Calculated properties

Crystal & Symmetry & System & Theory & Remark & Result \\
\hline
NaLiNb$_2$S$_4$ & No. 164 & - & rVV10 & - & directional harmonic mean hole mass ⟨1/m$_h$*⟩⁻¹ 0.632 m₀; Hill shear modulus 52.31 GPa; modulus of elasticity (Hill average) 128.7 GPa; C11 172.1 GPa; C12 49.59 GPa \\
Si$_2$H$_2$Cl$_4$ & No. 14 & under uniaxial strain of +1.5% in the [001] direction & rVV10 & doubtful & directional harmonic mean hole mass ⟨1/m$_h$*⟩⁻¹ 2.660 m₀ \\
CsLuCdS$_3$ & No. 63 & - & DFT (r2SCAN) & - & directional harmonic mean hole mass ⟨1/m$_h$*⟩⁻¹ 0.763 m₀ \\
C$_2$Cl$_4$N$_3$Sb & No. 63 & - & DFT (r2SCAN) & doubtful & directional harmonic mean hole mass ⟨1/m$_h$*⟩⁻¹ 2.308 m₀ \\
C7H7NO2Se4 & P21/c & - & r2SCAN+D3(BJ) & - & directional harmonic mean hole mass ⟨1/m$_h$*⟩⁻¹ 2.628 m₀ \\
CO2 & Pa-3 & at 3 GPa & LAK & - & directional harmonic mean hole mass ⟨1/m$_h$*⟩⁻¹ 3.635 m₀ \\
C$_{13}$H$_{10}$N$_4$Te$_5$ & No. 5 & - & r2SCAN+D3(BJ)-ATM & - & directional harmonic mean hole mass ⟨1/m$_h$*⟩⁻¹ 1.238 m₀ \\
oxammite (C$_2$H$_{10}$N$_2$O$_5$) & - & at a pressure of 2 GPa & r2SCAN+D3(BJ) & doubtful: two programs disagree under rVV10 & directional harmonic mean hole mass ⟨1/m$_h$*⟩⁻¹ 4.439 m₀ \\
ZrAs$_2$O$_6$F$_2$ & No. 164 & - & r2SCAN+D3(BJ) & doubtful & directional harmonic mean hole mass ⟨1/m$_h$*⟩⁻¹ 2.285 m₀ \\
orpiment (arsenic trisulfide) & - & (010) in-plane biaxial strain of -2% & r2SCAN+D3(BJ) & - & directional harmonic mean hole mass ⟨1/m$_h$*⟩⁻¹ 0.922 m₀; strain energy 5.574 meV per atom; direction-averaged in-plane stress σ$_{ip}$ (positive for tension) -1.880 GPa \\
YSc$_2$AlN$_4$ & No. 12 & (010) plane strained biaxially by +2%, remaining dimensions unchanged & SCAN & - & directional harmonic mean hole mass ⟨1/m$_h$*⟩⁻¹ 0.419 m₀ \\
Cs$_8$AgAuBr$_6$ & No. 71 & - & DFT (PBEsol) & doubtful & directional harmonic mean hole mass ⟨1/m$_h$*⟩⁻¹ 1.747 m₀ \\
MgZn5Se6 & P3m1 & on the lattice of MgZn5S6 & GLLB-SC & - & directional harmonic mean hole mass ⟨1/m$_h$*⟩⁻¹ 0.386 m₀ \\
orthorhombic SrSnO3 & Pnma & +3.6% shear strain between [001] and [010] & DFT (r2SCAN) & - & directional harmonic mean hole mass ⟨1/m$_h$*⟩⁻¹ 1.837 m₀; strain energy 4.778 meV per atom; τ$_{shear}$ 3.205 GPa \\
BaSrZr$_2$O$_6$ & No. 44 & under uniaxial strain of -2% in the [100] direction & AM05 & doubtful & directional harmonic mean hole mass ⟨1/m$_h$*⟩⁻¹ 2.344 m₀ \\
C$_6$HF$_2$N$_3$O$_6$ & No. 5 & at a pressure of 1.5 GPa & rVV10 & doubtful & directional harmonic mean hole mass ⟨1/m$_h$*⟩⁻¹ 3.242 m₀ \\
Ba$_4$Ca$_2$SnGeTe$_8$ & No. 12 & under +3% shear between [001] and [010] & DFT (r2SCAN) & doubtful & directional harmonic mean hole mass ⟨1/m$_h$*⟩⁻¹ 0.834 m₀ \\
GaAlPAs & No. 156 & (0001) in-plane biaxial strain of -1.5% & PBEsol+D3(BJ) & - & directional harmonic mean hole mass ⟨1/m$_h$*⟩⁻¹ 0.213 m₀; strain energy 5.911 meV per atom; direction-averaged in-plane stress σ$_{ip}$ (positive for tension) -2.960 GPa \\
Cs$_3$SO$_4$H & No. 215 & - & DFT (r2SCAN) & - & directional harmonic mean hole mass ⟨1/m$_h$*⟩⁻¹ 0.579 m₀; Hill shear modulus 11.23 GPa; modulus of elasticity (Hill average) 28.73 GPa; C11 38.38 GPa; C12 13.35 GPa \\
barium hexafluorosilicate & No. 148 & - & optPBE-vdW & doubtful & directional harmonic mean hole mass ⟨1/m$_h$*⟩⁻¹ 3.569 m₀ \\
CsRhS2 & R-3m & - & DFT (PBEsol) & - & directional harmonic mean hole mass ⟨1/m$_h$*⟩⁻¹ 0.977 m₀; Hill shear modulus 39.76 GPa; modulus of elasticity (Hill average) 100.8 GPa; C11 150.9 GPa; C12 45.95 GPa \\
BaZrN2 & I-42d & - & DFT (r2SCAN) & - & directional harmonic mean hole mass ⟨1/m$_h$*⟩⁻¹ 0.889 m₀; Hill shear modulus 29.88 GPa; modulus of elasticity (Hill average) 80.33 GPa; C11 180.4 GPa; C12 64.24 GPa \\
C$_2$H$_{12}$B$_2$N$_2$ & No. 14 & - & DFT-LDA & - & directional harmonic mean hole mass ⟨1/m$_h$*⟩⁻¹ 1.904 m₀ \\
Sn4TeS7 & P3m1 & -1.5% biaxial strain in the (0001) plane & r2SCAN+rVV10 & - & directional harmonic mean hole mass ⟨1/m$_h$*⟩⁻¹ 0.492 m₀ \\